Simulation summary

Fe₂MgF₆ (C2/m, monoclinic) by r2SCAN+U => site magnetic moment (max.) 3.48 μB, saturation magnetic polarisation J_s 0.44 T, energy of the lowest non-ferromagnetic order relative to the ferromagnetic state -9 meV per magnetic atom